Formula  Space group  Case  Theory  Remark  Result
MoSi6W2  C222  (001) face, d_slab = 6.6 Å  PBE  -  average nearest-neighbour interatomic distance 2.532 Å; film thickness t from the outermost nuclear positions 4.557 Å; minimum distance between any two atoms 2.458 Å
FeNiB2  P21/m  (010) surface, 9.1 Å film  PBEsol  doubtful  average nearest-neighbour interatomic distance 1.919 Å; film thickness t from the outermost nuclear positions 7.451 Å; minimum distance between any two atoms 1.755 Å
lanthanum oxyselenide  P-3m1  europium atom occupying a lanthanum lattice site, 1 in every 12 substituted  PBEsol  -  a 4.033 Å; lattice constant c 7.099 Å; average distance from the impurity site to the 4 nearest atoms 2.373 Å; relative change in mean atomic volume -0.645 %
AlN3Sr3  P63/m  (0001) face, d_slab = 13.3 Å  PBE  -  E_vac − E_VBM 3.32 eV
NiPdSi2  Pmm2  -  PBEsol  -  lowest zone-centre optic mode frequency (negative when imaginary) 151.7 cm⁻¹
aluminum  -  -  r2SCAN  doubtful  DOS near EF (about ±0.4 eV) 0.396 states/eV per atom
ordered Hf0.5Zr0.5Se2  I-4m2  (100) face, d_slab = 10.5 Å  LAK  -  E_vac − E_CBM 5.11 eV
C6MoNbTa4  Cm  -  r²SCAN+rVV10  -  calculated band-gap energy 0.00 eV